First-principles data

* elementary reaction Ta(NH$_{2}$)Cl$_{3}$* + H* → Ta(NH$_{2}$)Cl$_{2}$* + HCl* on ε-TaN(10$\bar{1}$1) with N termination: rev-vdW-DF2 (remark: the saddle is mainly another motion than the bond's breaking; a reactant or product has no intact minimum) breaking Ta-Cl bond distance at the TS 3.79 angstrom, d(Cl–H) at the transition state for the incipient bond 1.36 angstrom, abs(ν$_{imag}$) at the TS, rigid slab 29 cm-1, net atomic Bader charges summed over the adsorbate in the transition state -0.35 e, zero-point energy contribution to the forward activation barrier -0.01 eV